First-principles data

O8 Si3 Zn2 [P4_332]
functional: HSE06, on the structure from r2SCAN
electronic contribution to the relative permittivity at the HSE06 level: 3.15